DFT results

Q: What does harmonic transition-state theory on rev-vdW-DF2 give for CH2C(O)CHC(CH)O* dissociation into CH2C(O)CHCO* and CH* on Pt(111) (remark: this method missed its lab check on barriers)?
A: The log10 of the forward rate constant in s⁻¹ (200 °C) is 5.0, the log10 of the forward rate constant in s⁻¹ (300 °C) is 6.4, the log10 of the forward rate constant in s⁻¹ (400 °C) is 7.4 and the log10 of the backward rate constant in s⁻¹ (300 °C, per site at unit coverages) is -0.3.

Q: What does harmonic transition-state theory on RPBE//rev-vdW-DF2 give for the reaction Al(N(CH3)2)3* → Al(N(CH3)2)2* + N(CH3)2* on Al-terminated NiAl(100)?
A: The log10 of the forward rate constant in s⁻¹ (200 °C) is 7.8, the log10 of the forward rate constant in s⁻¹ (300 °C) is 8.8, the log10 of the forward rate constant in s⁻¹ (400 °C) is 9.5, the log10 of the backward rate constant in s⁻¹ (300 °C, per site at unit coverages) is 7.2 and the log10 of the reaction probability per collision from the gas (300 °C) is 0.0.

Task: estimate the harmonic transition-state theory on r²SCAN+rVV10//rev-vdW-DF2 result for the reaction Cu(P(CH3)3)(Cp)* → Cu(Cp)* + P(CH3)3* on Al-terminated θ-CuAl2(001) precovered with 6.6 CH3 per nm² (1.83 nm² of surface per periodic cell) (remark: the same calculation in rev-vdW-DF2 missed its lab check on clean surfaces' barriers; the surface itself rearranges; the layer rearranges into a higher form than its reference, and a lower one may exist; may be too fast, as any rise to the separated fragments isn't counted).
Answer: log10 of the forward rate constant in s⁻¹ (200 °C) 3.4, log10 of the forward rate constant in s⁻¹ (300 °C) 4.9, log10 of the forward rate constant in s⁻¹ (400 °C) 5.9 and log10 of the reaction probability per collision from the gas (300 °C, if the layer doesn't block it) -8.9

Q: What does harmonic transition-state theory on r²SCAN+rVV10//rev-vdW-DF2 give for the reaction SiH2Cl2* → SiHCl2* + H* on Si-terminated MnP-type RhSi(011) (axes b < a < c) precovered with 4.4 CH2CHCH2 per nm² (1.58 nm² cell) (remark: the same calculation in rev-vdW-DF2 missed its lab check on clean surfaces' barriers; the layer rearranges into a higher form than its reference, and a lower one may exist; DFT didn't follow the whole path)?
A: The log10 of the forward rate constant in s⁻¹ (200 °C) is -0.3, the log10 of the forward rate constant in s⁻¹ (300 °C) is 1.8, the log10 of the forward rate constant in s⁻¹ (400 °C) is 3.2, the log10 of the backward rate constant in s⁻¹ (300 °C, per site at unit coverages) is -2.8 and the log10 of the reaction probability per collision from the gas (300 °C, if the layer doesn't block it) is -10.9.

Task: estimate the harmonic transition-state theory on rev-vdW-DF2 result for the reaction CH2CCHCCH2* → CH2CCHCCH* + H* on Ni/Si-terminated NiSi(010) (axes b < a < c) (remark: this method missed its lab check on barriers; the barrier may be too low, as DFT didn't follow the whole path).
Answer: log10 of the forward rate constant in s⁻¹ (200 °C) 1.0, log10 of the forward rate constant in s⁻¹ (300 °C) 3.1, log10 of the forward rate constant in s⁻¹ (400 °C) 4.6 and log10 of the backward rate constant in s⁻¹ (300 °C, per site at unit coverages) 3.5

Q: What does harmonic transition-state theory on r²SCAN+rVV10//rev-vdW-DF2 give for the reaction CHCHCC* → CCHCC* + H* on Al/Ru-terminated RuAl(110) (remark: the same calculation in rev-vdW-DF2 missed its lab check on barriers; the slab's lower magnetic state isn't used)?
A: The log10 of the forward rate constant in s⁻¹ (200 °C) is 7.0, the log10 of the forward rate constant in s⁻¹ (300 °C) is 8.1, the log10 of the forward rate constant in s⁻¹ (400 °C) is 8.8 and the log10 of the backward rate constant in s⁻¹ (300 °C, per site at unit coverages) is 6.5.

Task: estimate the harmonic transition-state theory on r²SCAN+rVV10//rev-vdW-DF2 result for the reaction CHCHCCHC* → CHCCHC* + CH* on Ir(100) (remark: the same calculation in rev-vdW-DF2 missed its lab check on barriers).
Answer: log10 of the forward rate constant in s⁻¹ (200 °C) 0.2, log10 of the forward rate constant in s⁻¹ (300 °C) 2.5, log10 of the forward rate constant in s⁻¹ (400 °C) 4.1 and log10 of the backward rate constant in s⁻¹ (300 °C, per site at unit coverages) -2.4

Q: What does harmonic transition-state theory on optB88-vdW//rev-vdW-DF2 give for the reaction NiCp(NO)* → Ni(Cp)* + NO* on Ni-terminated δ-Ni2Si(100) (axes b < a < c) precovered with 4.8 I per nm² (1.05 nm² of surface per periodic cell) (remark: the same calculation in rev-vdW-DF2 missed its lab check on clean surfaces' barriers; no saddle was found on the path; may be too fast, as any rise to the separated fragments isn't counted)?
A: The log10 of the forward rate constant in s⁻¹ (200 °C) is 10.9, the log10 of the forward rate constant in s⁻¹ (300 °C) is 11.5, the log10 of the forward rate constant in s⁻¹ (400 °C) is 11.9 and the log10 of the reaction probability per collision from the gas (300 °C, if the layer doesn't block it) is 0.0.

Q: What does harmonic transition-state theory on RPBE//rev-vdW-DF2 give for the elementary step NH3* → NH2* + H* on CH2CHCH2-covered Mo(321) with 2.7 preadsorbed CH2CHCH2 per nm² (1.11 nm² of surface per periodic cell)?
A: The log10 of the forward rate constant in s⁻¹ (200 °C) is 4.9, the log10 of the forward rate constant in s⁻¹ (300 °C) is 6.1, the log10 of the forward rate constant in s⁻¹ (400 °C) is 7.0 and the log10 of the backward rate constant in s⁻¹ (300 °C, per site at unit coverages) is -1.5.

Q: What does harmonic transition-state theory on RPBE//rev-vdW-DF2 give for the reaction SiH4* → SiH3* + H* on Si-terminated Mo3Si(110) precovered with 7.4 Br per nm² (1.35 nm² cell)?
A: The log10 of the forward rate constant in s⁻¹ (200 °C) is -3.6, the log10 of the forward rate constant in s⁻¹ (300 °C) is -1.2, the log10 of the forward rate constant in s⁻¹ (400 °C) is 0.6 and the log10 of the reaction probability per collision from the gas (300 °C, if the layer doesn't block it) is -15.8.

Q: What does harmonic transition-state theory on optB88-vdW//rev-vdW-DF2 give for the reaction TiCl4* → TiCl3* + Cl* on Al-terminated Al3Ti(110) precovered with 17.9 Ti per nm² (1.4 nm² cell) (remark: the same calculation in rev-vdW-DF2 missed its lab check on clean surfaces' barriers; the surface itself rearranges; the program warned about an electronic state; it may split as it lands; may be too fast, as any rise to the separated fragments isn't counted)?
A: The log10 of the forward rate constant in s⁻¹ (200 °C) is 12.3, the log10 of the forward rate constant in s⁻¹ (300 °C) is 12.3 and the log10 of the forward rate constant in s⁻¹ (400 °C) is 12.3.

Q: What does harmonic transition-state theory on RPBE//rev-vdW-DF2 give for RuCl2(CO)3* → RuCl(CO)3* + Cl* on Ru(0001) precovered with 15.7 Zn/nm² (1.02 nm² of surface per periodic cell) (remark: it may split as it lands; may be too fast, as any rise to the separated fragments isn't counted)?
A: The log10 of the forward rate constant in s⁻¹ (200 °C) is 10.1, the log10 of the forward rate constant in s⁻¹ (300 °C) is 10.6 and the log10 of the forward rate constant in s⁻¹ (400 °C) is 11.0.

Task: estimate the harmonic transition-state theory on RPBE//rev-vdW-DF2 result for the surface reaction cyclo[C(CH)CHCHCHCH]* → cyclo[C(C)CHCHCHCH]* + H* over the Si-terminated (210) facet of HfSi (axes b < c < a).
Answer: log10 of the forward rate constant in s⁻¹ (200 °C) 5.2, log10 of the forward rate constant in s⁻¹ (300 °C) 6.6, log10 of the forward rate constant in s⁻¹ (400 °C) 7.6 and log10 of the backward rate constant in s⁻¹ (300 °C, per site at unit coverages) 8.4

Task: estimate the harmonic transition-state theory on RPBE//rev-vdW-DF2 result for the reaction SiH3N(CH3)2* → N(CH3)2* + SiH3* on Si-terminated CoSi2(111) precovered with 3.6 N(CH3)2 per nm² (1.12 nm² cell) (remark: the barrier may be too high, as the path starts above the reactants' lowest state; the layer rearranges into a higher form than its reference, and a lower one may exist; the path may rise further; a lower path may have been missed; only an estimate, as no saddle converged; may be too fast, as any rise to the separated fragments isn't counted; the reactant is unbound in this method, so this means little).
Answer: log10 of the forward rate constant in s⁻¹ (200 °C) -15.5, log10 of the forward rate constant in s⁻¹ (300 °C) -10.8 and log10 of the forward rate constant in s⁻¹ (400 °C) -7.6

Task: estimate the harmonic transition-state theory on rev-vdW-DF2 result for Al(CH3)3* dissociation to Al(CH3)2* + CH3* on Ni2Al3(10-11)-Al (remark: this method missed its lab check on barriers; the saddle has no imaginary mode on a rigid slab).
Answer: log10 of the forward rate constant in s⁻¹ (200 °C) 12.8, log10 of the forward rate constant in s⁻¹ (300 °C) 12.8, log10 of the forward rate constant in s⁻¹ (400 °C) 12.7, log10 of the backward rate constant in s⁻¹ (300 °C, per site at unit coverages) 7.4 and log10 of the reaction probability per collision from the gas (300 °C) 0.0

Q: What does harmonic transition-state theory on r²SCAN+rVV10//rev-vdW-DF2 give for the splitting of surface-bound SiH3N(CH3)2 into adsorbed SiH2N(CH3)2 and one hydrogen adatom on the silicon-terminated (112) face of tetragonal WSi2 precovered with 14.5 fluorine atoms per square nanometer (1.24 nm² of surface per periodic cell) (remark: the same calculation in rev-vdW-DF2 missed its lab check on clean surfaces' barriers; the surface itself rearranges; the layer rearranges into a higher form than its reference, and a lower one may exist; the layer has a lower arrangement that the search missed; may include a further rebuilding of the surface; may be too fast, as any rise to the separated fragments isn't counted)?
A: The log10 of the forward rate constant in s⁻¹ (200 °C) is 3.7, the log10 of the forward rate constant in s⁻¹ (300 °C) is 5.3 and the log10 of the forward rate constant in s⁻¹ (400 °C) is 6.4.